Calculated properties

formula & case & functional & remark & result \\
\hline
CO* on Rh(111) & slab area 1.01 × 10⁻¹⁴ cm² per cell & RPBE//rev-vdW-DF2 & the surface itself rearranges; a forced packing, past saturation & E_ads per adsorbate at 16.9 nm⁻² (average, negative = bound) -0.32 eV \\
NO(ads) on tetragonal MoSi₂(112), Si termination & slab area 1.24 × 10⁻¹⁴ cm² per cell & r2SCAN+rVV10//rev-vdW-DF2 & not checked against measurements; the surface itself rearranges; at best metastable in rev-vdW-DF2 & E_ads per adsorbate at 6.5 nm⁻² (average, negative = bound) -2.67 eV \\
CO* on Ru(10-15) & slab area 1.35 × 10⁻¹⁴ cm² per cell & RPBE//rev-vdW-DF2 & - & E_ads per adsorbate at 15.5 nm⁻² (average, negative = bound) -0.79 eV \\
an adlayer of C6H6 on Si-terminated C54-TiSi2(111) & 1.36 nm² cell & r2SCAN+rVV10//rev-vdW-DF2 & not checked against measurements; the surface itself rearranges; a forced packing, past saturation & E_ads per adsorbate at 4.4 nm⁻² (average, negative = bound) 1.13 eV \\
CO* on Pt(111) & slab area 1.29 × 10⁻¹⁴ cm² per cell & optB88-vdW//rev-vdW-DF2 & - & E_ads per adsorbate at 13.2 nm⁻² (average, negative = bound) -1.20 eV; E_ads per adsorbate at 14.8 nm⁻² (average, negative = bound) -1.05 eV \\
CO-covered Si-terminated Mo₃Si(110) & slab area 1.35 × 10⁻¹⁴ cm² per cell & optB88-vdW//rev-vdW-DF2 & not checked against measurements; lies above a mixture of thinner and denser layers in rev-vdW-DF2 & E_ads per adsorbate at 6.7 nm⁻² (average, negative = bound) -1.50 eV; E_ads per adsorbate at 7.4 nm⁻² (average, negative = bound) -1.38 eV; E_ads per adsorbate at 8.9 nm⁻² (average, negative = bound) -1.23 eV \\
an adlayer of NO on Mo(111) & 1.2 nm² cell & r2SCAN+rVV10//rev-vdW-DF2 & - & E_ads per adsorbate at 0.8 nm⁻² (average, negative = bound) -3.62 eV; E_ads per adsorbate at 3.3 nm⁻² (average, negative = bound) -3.77 eV; E_ads per adsorbate at 7.5 nm⁻² (average, negative = bound) -3.49 eV; E_ads per adsorbate at 9.2 nm⁻² (average, negative = bound) -3.23 eV \\
adlayer of vtms on Al-terminated θ-CuAl2(001) & 1.46 nm² cell, vtms: vinyltrimethylsilane, SiC5H12 & r2SCAN+rVV10//rev-vdW-DF2 & not checked against measurements & E_ads per adsorbate at 0.7 nm⁻² (average, negative = bound) -1.71 eV; E_ads per adsorbate at 1.4 nm⁻² (average, negative = bound) -1.76 eV; E_ads per adsorbate at 2.1 nm⁻² (average, negative = bound) -1.72 eV; E_ads per adsorbate at 2.7 nm⁻² (average, negative = bound) -1.75 eV \\
CH₃* on Ir(211) & slab area 1.09 × 10⁻¹⁴ cm² per cell & r2SCAN+rVV10//rev-vdW-DF2 & - & E_ads per adsorbate at 10.1 nm⁻² (average, negative = bound) -2.02 eV; E_ads per adsorbate at 11.0 nm⁻² (average, negative = bound) -1.89 eV \\
CH₃ adlayer on the Al/Ir-terminated IrAl(110) surface & slab area 1.02 × 10⁻¹⁴ cm² per cell & r2SCAN+rVV10//rev-vdW-DF2 & not checked against measurements & E_ads per adsorbate at 1.0 nm⁻² (average, negative = bound) -1.93 eV; E_ads per adsorbate at 3.9 nm⁻² (average, negative = bound) -1.96 eV; E_ads per adsorbate at 5.9 nm⁻² (average, negative = bound) -1.97 eV; E_ads per adsorbate at 6.8 nm⁻² (average, negative = bound) -1.97 eV; E_ads per adsorbate at 7.8 nm⁻² (average, negative = bound) -1.96 eV; E_ads per adsorbate at 8.8 nm⁻² (average, negative = bound) -1.85 eV \\
NO adlayer on the Al/Co-terminated CoAl(110) surface & slab area 0.91 × 10⁻¹⁴ cm² per cell & rev-vdW-DF2 & not checked against measurements & E_ads per adsorbate at 1.1 nm⁻² (average, negative = bound) -2.72 eV; E_ads per adsorbate at 4.4 nm⁻² (average, negative = bound) -2.76 eV; E_ads per adsorbate at 6.6 nm⁻² (average, negative = bound) -2.47 eV; E_ads per adsorbate at 8.8 nm⁻² (average, negative = bound) -2.32 eV; E_ads per adsorbate at 9.9 nm⁻² (average, negative = bound) -2.23 eV; E_ads per adsorbate at 13.2 nm⁻² (average, negative = bound) -2.03 eV \\
adsorbed NO on the Ru/Si-terminated (110) surface of CsCl-type RuSi & slab area 0.97 × 10⁻¹⁴ cm² per cell & optB88-vdW//rev-vdW-DF2 & not checked against measurements; at best metastable in rev-vdW-DF2; a forced packing, past saturation & E_ads per adsorbate at 16.5 nm⁻² (average, negative = bound) -0.66 eV \\
CH₃ adlayer on the Co/Si-terminated CoSi(100) surface & slab area 1.17 × 10⁻¹⁴ cm² per cell & rev-vdW-DF2 & not checked against measurements; the surface itself rearranges; lies above a mixture of thinner and denser layers in rev-vdW-DF2 & E_ads per adsorbate at 12.8 nm⁻² (average, negative = bound) -1.15 eV \\
CH₃ adlayer on the N/Ti-terminated TiN(100) surface & slab area 1.07 × 10⁻¹⁴ cm² per cell & r2SCAN+rVV10//rev-vdW-DF2 & not checked against measurements; the surface itself rearranges; a forced packing, past saturation & E_ads per adsorbate at 11.2 nm⁻² (average, negative = bound) -1.15 eV; E_ads per adsorbate at 12.1 nm⁻² (average, negative = bound) -0.54 eV \\
CO-covered Al-terminated Al₃Ta(110) & slab area 1.4 × 10⁻¹⁴ cm² per cell & RPBE//rev-vdW-DF2 & not checked against measurements & E_ads per adsorbate at 12.9 nm⁻² (average, negative = bound) -0.15 eV \\
an adlayer of NO on Si-terminated tetragonal WSi2(112) & 1.24 nm² cell & r2SCAN+rVV10//rev-vdW-DF2 & not checked against measurements; the surface itself rearranges & E_ads per adsorbate at 3.2 nm⁻² (average, negative = bound) -2.88 eV; E_ads per adsorbate at 4.8 nm⁻² (average, negative = bound) -2.88 eV \\
PF₃ adlayer on the Al/Ni-terminated NiAl(110) surface & slab area 0.94 × 10⁻¹⁴ cm² per cell & optB88-vdW//rev-vdW-DF2 & not checked against measurements; the surface itself rearranges; a forced packing, past saturation & E_ads per adsorbate at 6.4 nm⁻² (average, negative = bound) -0.48 eV \\
an adlayer of tmeda on Ni/Si-terminated NiSi(010) (axes b < a < c) & 1.16 nm² cell, tmeda: tetramethylethylenediamine & r2SCAN+rVV10//rev-vdW-DF2 & not checked against measurements & E_ads per adsorbate at 1.7 nm⁻² (average, negative = bound) -1.31 eV; E_ads per adsorbate at 2.6 nm⁻² (average, negative = bound) -1.19 eV \\
C₆H₆(ads) layer on Mo₂N(001) (β phase, Mo/N-term.) & slab area 1.08 × 10⁻¹⁴ cm² per cell & rev-vdW-DF2 & not checked against measurements & E_ads per adsorbate at 0.9 nm⁻² (average, negative = bound) -2.55 eV; E_ads per adsorbate at 1.9 nm⁻² (average, negative = bound) -2.57 eV \\
adlayer of tmeda on Ni-terminated δ-Ni2Si(100) (axes b < a < c) & 1.57 nm² cell, tmeda: tetramethylethylenediamine & optB88-vdW//rev-vdW-DF2 & not checked against measurements & E_ads per adsorbate at 0.6 nm⁻² (average, negative = bound) -2.61 eV; E_ads per adsorbate at 1.3 nm⁻² (average, negative = bound) -2.49 eV; E_ads per adsorbate at 1.9 nm⁻² (average, negative = bound) -1.81 eV; E_ads per adsorbate at 2.5 nm⁻² (average, negative = bound) -1.52 eV \\
CH₃-covered Si-terminated CoSi₂(111) & slab area 1.12 × 10⁻¹⁴ cm² per cell & rev-vdW-DF2 & not checked against measurements; at best metastable in rev-vdW-DF2; a forced packing, past saturation & E_ads per adsorbate at 12.6 nm⁻² (average, negative = bound) -1.42 eV \\
CO-covered Si-terminated TaSi₂(10-12) & slab area 1.53 × 10⁻¹⁴ cm² per cell & RPBE//rev-vdW-DF2 & not checked against measurements & E_ads per adsorbate at 0.7 nm⁻² (average, negative = bound) -1.03 eV; E_ads per adsorbate at 2.0 nm⁻² (average, negative = bound) -0.97 eV; E_ads per adsorbate at 3.9 nm⁻² (average, negative = bound) -0.93 eV; E_ads per adsorbate at 5.9 nm⁻² (average, negative = bound) -0.70 eV; E_ads per adsorbate at 9.8 nm⁻² (average, negative = bound) -0.40 eV; E_ads per adsorbate at 13.1 nm⁻² (average, negative = bound) -0.16 eV \\
CH₃ adlayer on the Hf/N-terminated HfN(100) surface & slab area 1.03 × 10⁻¹⁴ cm² per cell & rev-vdW-DF2 & not checked against measurements & E_ads per adsorbate at 9.7 nm⁻² (average, negative = bound) -2.06 eV; E_ads per adsorbate at 10.7 nm⁻² (average, negative = bound) -1.87 eV \\
NO-covered Si-terminated Mo₅Si₃(110) & slab area 1.01 × 10⁻¹⁴ cm² per cell & optB88-vdW//rev-vdW-DF2 & not checked against measurements; the surface itself rearranges & E_ads per adsorbate at 9.9 nm⁻² (average, negative = bound) -2.01 eV; E_ads per adsorbate at 10.9 nm⁻² (average, negative = bound) -1.95 eV \\
NO adlayer on the Si-terminated TiSi(210) surface (b < c < a) & slab area 0.97 × 10⁻¹⁴ cm² per cell & r2SCAN+rVV10//rev-vdW-DF2 & not checked against measurements; the surface itself rearranges; at best metastable in rev-vdW-DF2; lies above a mixture of thinner and denser layers in rev-vdW-DF2; may be too high, as it was run without spin & E_ads per adsorbate at 8.2 nm⁻² (average, negative = bound) -2.46 eV \\
NO* on W(110) & slab area 1.14 × 10⁻¹⁴ cm² per cell & r2SCAN+rVV10//rev-vdW-DF2 & at best metastable in rev-vdW-DF2 & E_ads per adsorbate at 0.9 nm⁻² (average, negative = bound) -3.95 eV; E_ads per adsorbate at 3.5 nm⁻² (average, negative = bound) -3.99 eV; E_ads per adsorbate at 5.3 nm⁻² (average, negative = bound) -3.96 eV; E_ads per adsorbate at 17.6 nm⁻² (average, negative = bound) -2.16 eV \\